PbB₄O₇ in Pmn2₁, Bi at the Pb position
functional: HSE06
remark: further charges may be stable
(+/0) donor level above the valence band: 4.16 eV
(+/0) donor level below the conduction band: 1.46 eV
(0/-) acceptor level above the valence band: 4.89 eV
(0/-) acceptor level below the conduction band: 0.74 eV

ZrSnS₃ in Pnma, (100) facet, top layer Sn, then S (out of ZrS), S, Zr (out of ZrS) and S, from the bulk band edges
functional: HSE06
IP: 5.17 eV

Sr₂Pt₂In in C2/c, (001) facet, top layer In, then Sr
functional: r2SCAN
work function φ: 3.37 eV

Ba₃Mn₂O₈ in R-3m, neutral O vacancy, site 6c at 0 0 0.33, O-rich
functional: r2SCAN+U
ΔM_tot: 2 Bohr magnetons

Sr₃Cu₂Fe₂O₅S₂ in I4/mmm, (001) facet, top layer a half layer of Cu, then S
functional: r2SCAN
γ_surf: 0.90 J/m2

YF3 in P63/m, interstitial Y
functional: r2SCAN with HSE06 band edges
unpaired-spin count for q = +3: 0.00
unpaired-spin count for q = +2: 1
unpaired-spin count for q = +1: 2
unpaired-spin count for q = 0: 1
unpaired-spin count for q = -1: 0.00
unpaired-spin count for q = -3: 0.00

In2MoO4(TeO3)2 in P21/c, Mo on Te's site, site 4e at 0.39 0.23 0.76
functional: r2SCAN+rVV10 with HSE06 band edges
zero-phonon line energy E_ZPL for capture of a hole by the defect with charge +1: 2.18 eV
Franck–Condon shift for hole capture at charge +1: 1.07 eV
⟨ħω⟩ (h⁺ capture, initial q = +1): 61 meV
classical barrier ΔEb for non-radiative hole capture in the +1 charge state: 0.29 eV
vertical emission energy for radiative hole capture by the +1 state: 1.11 eV
PL band width W(300 K) for hole capture by the +1 state: 0.66 eV

YPt₅Al₂ in I4/mmm, (101) facet, top layer a half layer of Pt, then Pt and Al
functional: r2SCAN
out-of-plane displacement of outer platinum atoms (positive away from the slab centre): -0.08 Å